Calculated properties

[N12-SX] CdS in R3m, (11-20) surface, 6.2 Å film (remark: doubtful: it includes the strain energy of another functional's geometry): surface energy = 0.39 J/m2
[DFT-HSE06] CrIr in #51, (100) facet, film 8.3 angstroms in thickness (remark: doubtful: it includes the strain energy of another functional's geometry): surface energy = 2.65 J/m2
[DFT-r2SCAN] BaRuPtO6 in P312, (11-20) surface, 10.5 Å film: surface energy = 0.89 J/m2
[vdW-DF-cx] Heusler ScPd2Al, (110) facet, film 4.5 angstroms in thickness (remark: doubtful: it includes the strain energy of another functional's geometry): surface energy = 1.62 J/m2
[DFT-HSE06] Pd2B in Pnnm, (010) surface, 12.7 Å film (remark: doubtful: it includes the strain energy of another functional's geometry): surface energy = 1.62 J/m2
[r2SCAN+SOC] La3GeS2 in #71, (001) facet, film 12.5 angstroms in thickness: surface energy = 0.87 J/m2
[MACE-MPA-0 (machine-learned potential)] Y2Sc3GaN6 in C2/m, (100) surface, 13.7 Å film: surface energy = 0.87 J/m2
[r2SCAN+SOC] TiV2WN2 in #44, (100) facet, film 7.9 angstroms in thickness: surface energy = 2.15 J/m2
[MACE-MPA-0 (machine-learned potential)] Zr2V3Pt in #194, (10-10) facet, film 8.8 angstroms in thickness: surface energy = 1.92 J/m2
[r2SCAN+D3(BJ)+SOC] Cs2AgNbS4 in #70, (010) facet, film 14.1 angstroms in thickness (remark: doubtful: it includes the strain energy of another functional's geometry): surface energy = 0.28 J/m2
[rSCAN] B2PSb in #160, (11-20) facet, film 10.4 angstroms in thickness (remark: doubtful: it includes the strain energy of another functional's geometry): surface energy = 1.16 J/m2
[DFT (LDA)] TaNi4Ga in C2/m, (100) surface, 8.5 Å film (remark: doubtful: it includes the strain energy of another functional's geometry): surface energy = 2.20 J/m2